Co in place of Ti at the interface of C49-TiSi2(010) on Si0.5Ge0.5(001) (1.62×10¹⁴ per cm²) was studied in r²SCAN (remark: another sort of site lies lower; an idealized interface; this method failed its lab check), where its E(Ge site, bulk Si0.5Ge0.5) − E(main interface site) equals 2.31 eV, its E(Si site, bulk Si0.5Ge0.5) − E(main interface site) equals 2.34 eV, its energy change on moving the impurity from the main interface site to a substitutional Ti site in the second atomic plane of C49-TiSi2 equals 0.00 eV, its E_bulk − E_interface for a substitutional dopant on the Ti site of C49-TiSi2, with E_interface taken at the main interface site equals 1.70 eV and its E(interstitial, C49-TiSi2 interior) − E(main interface site) equals 0.63 eV.
Within HSE, Mg replacing Al, Ga or In at the interface of In0.5Al0.5As grown on (001) In0.5Ga0.5As (1.44×10¹⁴ per cm²) is found to have an E(Ga site, bulk In0.5Ga0.5As) − E(main interface site) of -0.03 eV, an E(Ga site, 4th atomic layer of In0.5Ga0.5As) − E(main interface site) of 0.00 eV, a site energy when replacing gallium in the second atomic layer of In0.5Ga0.5As, with the main interface site taken as zero of 0.00 eV and an E(Al site, bulk In0.5Al0.5As) − E(main interface site) of 0.11 eV.
Sn_Si substitutional impurity at the MoSi2(110)∥Si(111) interface (1.95×10¹⁴ per cm²) was studied in HSE (remark: a nearly equal site gives another shift; the contact is strongly strained; an idealized interface; the same calculation in r2SCAN failed its lab check), where its energy difference ΔE for Si-site substitution in bulk-like Si, measured from the main interface site equals 0.49 eV, its E_rel (substitutional, Si atomic layer 3, main interface site = 0) equals 0.36 eV, its impurity energy on the Si sublattice in the first atomic plane of MoSi2, referenced to the principal interfacial site equals 0.00 eV and its E(Si site, bulk MoSi2) − E(main interface site) equals 2.27 eV.
Within r²SCAN, N substituting for Ge at the interface between GaAs and the Ge(001) substrate (1.55×10¹⁴ per cm²) is found to have an energy difference ΔE for Ge-site substitution in bulk-like Ge, measured from the main interface site of 0.39 eV, an energy change on moving the dopant from the main interface site to the Ge lattice site in the seventh atomic layer on the Ge side of 0.39 eV, an E_rel (substitutional, Ge atomic layer 3, main interface site = 0) of 0.42 eV and a solute energy relative to the main interface site (Ge site, second atomic layer on the Ge side) of 0.00 eV.
Se substituting for Si at the NiSi(001)/Si(001) interface (1.12×10¹⁴ per cm²) was studied in HSE (remark: a nearly equal site gives another shift; the contact is strongly strained; an idealized interface; the same calculation in r2SCAN failed its lab check), where its energy difference ΔE for Si-site substitution in bulk-like Si, measured from the main interface site equals 2.13 eV, its E_rel (substitutional, Si atomic layer 3, main interface site = 0) equals 0.36 eV, its solute energy relative to the main interface site (Si site, second atomic layer on the Si side) equals 0.05 eV, its energy on the substitutional site in the first atomic layer of Si relative to the main interface site equals 0.00 eV and its E(Si site, bulk NiSi) − E(main interface site) equals 1.88 eV.
O as an interstitial at the interface of NiGe(010) on Ge(001) (1.55×10¹⁴ per cm²) was studied in r²SCAN (remark: another sort of site lies lower; an idealized interface; this method failed its lab check), where its interstitial site energy in the bulk-like region of Ge, referenced to the main interfacial site equals 0.43 eV, its E_rel of the interface interstitial vs. the main interface site equals 0.00 eV, its impurity energy on the Ge sublattice in the first atomic plane of NiGe, referenced to the principal interfacial site equals -0.30 eV, its energy difference, bulk interstitial in NiGe minus principal interface site equals 1.63 eV and its E(Ni site, bulk NiGe) − E(main interface site) equals 1.05 eV.
Within r²SCAN, H_i at the Al0.25Ga0.75As/GaAs(001) heterointerface (1.56×10¹⁴ per cm²) is found to have an energy difference, bulk interstitial in GaAs minus principal interface site of 0.05 eV, an E_rel of the interface interstitial vs. the main interface site of 0.00 eV and an energy difference, bulk interstitial in Al0.25Ga0.75As minus principal interface site of 0.00 eV.
Within HSE, Bi incorporated on the N sublattice at the AlN-on-GaN(0001) interface (2.85×10¹⁴ per cm²) is found to have an E(N site, bulk GaN) − E(main interface site) of -0.01 eV, an E(N site, 4th atomic layer of GaN) − E(main interface site) of 0.00 eV, a site energy when replacing nitrogen in the second atomic layer of GaN, with the main interface site taken as zero of 0.00 eV and an E(N site, bulk AlN) − E(main interface site) of 1.85 eV.
Within HSE, CoSi2(001) contact to Si(001) with Co at half-monolayer coverage and aluminum substituted for silicon at the interface (1.69×10¹⁴ per cm²) (remark: the contact is strongly strained; an idealized interface; the same calculation in r2SCAN failed its lab check) is found to have an energy difference ΔE for Si-site substitution in bulk-like Si, measured from the main interface site of 1.39 eV, an E_rel (substitutional, Si atomic layer 3, main interface site = 0) of 1.05 eV, a site energy when replacing silicon in the second atomic layer of CoSi2, with the main interface site taken as zero of 0.00 eV and an E(Si site, bulk CoSi2) − E(main interface site) of 0.28 eV.
Mo in place of Co at the interface of CoSi2(001) on Si0.5Ge0.5(001) (1.62×10¹⁴ per cm²) was studied in r²SCAN (remark: the contact is strongly strained; a lone dopant may differ; an idealized interface; this method failed its lab check), where its energy of the impurity replacing Co in the third atomic layer of CoSi2 with respect to the main interface site equals 0.00 eV and its E(Co site, bulk CoSi2) − E(main interface site) equals 0.10 eV.
As in place of Ge or Si at the interface of NiSi0.5Ge0.5(010) on Si0.5Ge0.5(001) (1.62×10¹⁴ per cm²) was studied in r²SCAN (remark: a nearly equal site gives another shift; an idealized interface; this method failed its lab check), where its impurity energy on the Si sublattice in the first atomic plane of NiSi0.5Ge0.5, referenced to the principal interfacial site equals 0.07 eV, its site energy when replacing germanium in the second atomic layer of NiSi0.5Ge0.5, with the main interface site taken as zero equals 0.06 eV and its E(Ge site, bulk NiSi0.5Ge0.5) − E(main interface site) equals 0.27 eV.
P substituting for Si at the interface between CaF2 and the Si(111) substrate (1.95×10¹⁴ per cm²) was studied in r²SCAN (remark: an idealized interface; this method failed its lab check), where its energy difference ΔE for Si-site substitution in bulk-like Si, measured from the main interface site equals 0.33 eV, its substitutional dopant energy in the sixth silicon atomic layer from the interface, referenced to the primary interface site equals 0.32 eV, its E_rel (substitutional, Si atomic layer 3, main interface site = 0) equals 0.36 eV, its solute energy relative to the main interface site (Si site, second atomic layer on the Si side) equals 0.43 eV and its energy on the substitutional site in the first atomic layer of Si relative to the main interface site equals 0.00 eV.
Within r²SCAN, the Ge/Si0.25Ge0.75(001) heterojunction with an interfacial Ge or Si atom replaced by Pb (1.59×10¹⁴ per cm²) (remark: the alloy is an ordered stand-in) is found to have an E(Ge site, bulk Si0.25Ge0.75) − E(main interface site) of 0.04 eV, an E(Si site, bulk Si0.25Ge0.75) − E(main interface site) of 0.03 eV, an energy at the Si site in the sixth atomic layer of Si0.25Ge0.75 relative to the main interface site of 0.03 eV, an energy of the impurity replacing Ge in the third atomic layer of Si0.25Ge0.75 with respect to the main interface site of 0.03 eV, a site energy when replacing germanium in the second atomic layer of Si0.25Ge0.75, with the main interface site taken as zero of 0.02 eV and an impurity energy on the Ge sublattice in the first atomic plane of Si0.25Ge0.75, referenced to the principal interfacial site of 0.04 eV.
Al substituting for Ge at the NiGe(001)/Ge(001) interface (1.03×10¹⁴ per cm²) was studied in r²SCAN (remark: the contact is strongly strained; an idealized interface; this method failed its lab check), where its energy at the Ge site in the sixth atomic layer of NiGe relative to the main interface site equals 0.00 eV and its E(Ge site, bulk NiGe) − E(main interface site) equals 0.07 eV.
As_Ge substitutional impurity at the PdGe(001)∥Ge(111) interface (1.2×10¹⁴ per cm²) was studied in r²SCAN (remark: an idealized interface; this method failed its lab check), where its energy difference ΔE for Ge-site substitution in bulk-like Ge, measured from the main interface site equals 1.02 eV, its substitutional dopant energy in the sixth germanium atomic layer from the interface, referenced to the primary interface site equals 0.87 eV, its E_rel (substitutional, Ge atomic layer 3, main interface site = 0) equals 0.65 eV, its energy on the substitutional site in the first atomic layer of Ge relative to the main interface site equals 0.41 eV, its impurity energy on the Ge sublattice in the first atomic plane of PdGe, referenced to the principal interfacial site equals 0.00 eV and its E(Ge site, bulk PdGe) − E(main interface site) equals 0.57 eV.
Within HSE, O in an interfacial interstitial site of the Si0.5Ge0.5/Si(110) heterostructure (1.19×10¹⁴ per cm²) (remark: the alloy is an ordered stand-in) is found to have an interstitial site energy in the bulk-like region of Si, referenced to the main interfacial site of 0.20 eV, an E_rel of the interface interstitial vs. the main interface site of 0.00 eV and an energy difference, bulk interstitial in Si0.5Ge0.5 minus principal interface site of -0.02 eV.